Calculated properties

Fe3Co4Ge2 (space group P-3m1, No. 164) | PBEsol+SOC | electronic density of states near the Fermi level (within about 0.2 eV): 0.676 states/eV per atom | largest on-site spin moment: 2.740 μB | magnitude of the largest atomic orbital magnetic moment: 0.053 μB